DFT results

TaNbW2Se8 [Pm] / DFT-r2SCAN / formation energy per atom -0.5 eV per atom
InBC [P-6m2] / DFT-r2SCAN / formation energy per atom 0.4 eV per atom